DFT results

MgHgTe2 [R3m], (11-20) surface, 9.2 Å film | DFT (LDA) | valence band maximum below the vacuum level: 5.56 eV